Calculated properties

| Crystal | System | Functional | Remark | Average reaction energy from zero to this coverage [eV] | Average reaction energy from 0.8 per nm² to this coverage [eV] |
|---|---|---|---|---|---|
| Ge(100)-(2×1):H (one H on each dimer atom) with 1.6 H per nm² replaced by F | reaction H(surface) + HF(g) → F(surface) + H2(g), 1.28 nm² surface cell | rev-vdW-DF2//r2SCAN+rVV10 | r2SCAN+rVV10 missed its lab check on metals | -0.39 | -0.40 |